cesium plutonium bromide CsPuBr5 (space group P-1, triclinic) by r²SCAN+rVV10 → fully spin-polarised energy range at the top of the valence band 0.25 eV, conduction band edge splitting ΔE_c between spin channels 1.14 eV
Bi4Po3Se3 (space group Cm, monoclinic) by r²SCAN+rVV10 → electronic density of states N(E_F) with SO coupling 0.04 per eV per atom
rubidium lithium vanadium selenide Rb2LiVSe4 (space group Fddd, orthorhombic) by HSE06 → theoretical VBM–CBM gap 2.1 eV
thallium mercury plutonium bromide TlHg2PuBr8 (space group P-1, triclinic) by r²SCAN+rVV10 shifted to the HSE06 gap → index of refraction at 21° to the b-axis for a wavelength of 589 nm 1.91, index of refraction at 589 nm approximately perpendicular to the bc-plane 1.98, index of refraction at 589 nm for light polarized 6° from the c-axis 2.12
nickel rhodium telluride Ni2RhTe6 (space group P-31m, trigonal) by r²SCAN+rVV10 → number of electrons in occupied 5p states per Te atom 4.1, occupied Te 5p band center relative to the Fermi level -3.52 eV
Sr(OH)2·H2O (space group Pmc21, orthorhombic) by r²SCAN+rVV10 → formation enthalpy -1.7 eV atom⁻¹ [measured: formation enthalpy = -302.3 kcal/mol for Sr(OH)2(H2O) (298 K)]
La6P2Te3S (space group C2/m, monoclinic) by r²SCAN+rVV10 → modulus of rigidity 38.4 GPa, Young's modulus of elasticity 97.3 GPa, negative ratio of transverse to axial strain 0.27, theoretical density 6.02 g/cm^3, bulk modulus B 69.4 GPa, universal anisotropic index 1.7
Ag2AuAlF6 (space group C2/m) by r²SCAN → valence-band separation E_v1 − E_v2 0.12 eV
calcium zinc oxide Ca2ZnO3 (space group Immm, orthorhombic) by r²SCAN → number of electrons in occupied 3d states per Zn atom 10, Zn 3d-band center vs. VBM (occupied states) -4.63 eV, number of electrons in occupied 2p states per O atom 5.4, O 2p-band center vs. VBM (occupied states) -1.47 eV
barium silver silicide BaAg3Si (space group P4/nmm, tetragonal) by r²SCAN → interband contribution to ε_2 at 0.5 eV 19, interband contribution to ε_2 at 0.75 eV 15, interband contribution to ε_2 at 1 eV 7.6, interband contribution to ε_2 at 1.25 eV 14, interband contribution to ε_2 at 1.5 eV 17, interband contribution to ε_2 at 2 eV 21
Ru3AuAl4 (space group Pmmm) by r²SCAN → Ru 4d partial density of states at the Fermi level per eV per Ru atom 0.29, Au 5d partial density of states at the Fermi level per eV per Au atom 0.028, Al 3p partial density of states at the Fermi level per eV per Al atom 0.10
potassium bismuth mercury oxide K3BiHg2O6 (space group C2/m, monoclinic) by r²SCAN → number of electrons in occupied 3p states per K atom 5.9, K 3p-band center vs. VBM (occupied states) -12.44 eV, number of electrons in occupied 6s states per Bi atom 1.1, Bi 6s-band center vs. VBM (occupied states) -8.69 eV, number of electrons in occupied 6p states per Bi atom 1.1, Bi 6p-band center vs. VBM (occupied states) -3.59 eV
cesium silver cadmium bromide CsAgCdBr4 (space group P21/m, monoclinic) by r²SCAN+rVV10 → theoretical min. direct gap 2.55 eV
BaLaNiO4 (space group I4mm) by HSE06 → largest magnitude of the magnetisation integrated over one Ni-centred atomic sphere 1.25 μ_B
Ca2AgZn3Al4 intermetallic (space group P-4m2, tetragonal) by r²SCAN → real relative permittivity (n² − k²) at 633 nm -2.5, ε_2 at 633 nm 17
Ca2Mg3Ag4 (space group Cmce) by r²SCAN → DOS(E_F) 0.47 per eV per atom